Formula & System & Method & Remark & ΔE$_{rxn}$ for the ligand-uptake step [eV] \\
\hline
(111) facet of BaF$_{2}$ & reaction Ba* + pyridine(g) → Ba(py)* (py = pyridine) at a top Ba atom (originally bonded to 7 F), periodic surface cell, 1.48 nm² in area & r2SCAN+rVV10 & not checked against measurements & -0.56 \\